Calculated properties

Formula  Case  Theory  Remark  Result
silicon-doped o-HfO2 (Pbcn), dopant content 6.25% of cation sites  -2% biaxial strain relative to the polar phase's (001) plane, lowest-energy orientation for this phase, one Hf30Si2O64 SQS cell  PBEsol  not checked against measurements  shortest axis of the pseudocubic unit cell 4.888 Å; length of the middle pseudocubic axis 5.159 Å; longest pseudocubic lattice constant 5.614 Å
S substituting for Al at the coincidence interface of NiAl(110) with two sheets of graphene  1.04 nm² per solute atom, 9:20 coincidence of surface unit cells, 30° in-plane rotation, strain in graphene of 0.8% and -1.2%  rev-vdW-DF2  not checked against measurements; an idealized interface, with no sites tried inside the graphene  segregation energy at the most stable site, relative to a substitutional site in bulk NiAl (negative = favorable segregation) -1.71 eV